DFT results

Crystal, Space group, Functional, Lattice thermal conductivity κ_a at room temperature from r2SCAN BTE calculations [W/m·K], "Component of the lattice thermal conductivity tensor along b at room temperature (DFT-r2SCAN, BTE) [W/m·K]", c-axis κ_lat at room temperature from first-principles Boltzmann transport (r²SCAN) [W/m·K], "Mean free path above which phonons carry half of the heat at room temperature (Boltzmann transport, r²SCAN) [nm]", "Isotopically pure average lattice thermal conductivity at room temperature (r2SCAN, BTE) [W/m·K]", "Γ_4ph/Γ_total of heat-carrying phonons at room temperature (r2SCAN, BTE) [%]"
KSbO3, R-3, r2SCAN+rVV10, 8.57, 8.57, 3.11, 37.7, 6.78, 4.8